PdPtSi (space group Amm2), uniaxial strain ∥ [100]: +3%; LDA+SOC; calculated band gap: 0.00 eV
Ni2Co3Rh (space group Amm2), +1.2% (001) biaxial strain; DFT (PBEsol); calculated band gap: 0.00 eV
TiSn2S4Se2 (space group C2/m); hybrid DFT (HSE06); calculated band gap: 0.70 eV
Y6WS12 (space group R-3); r2SCAN+rVV10; calculated band gap: 0.85 eV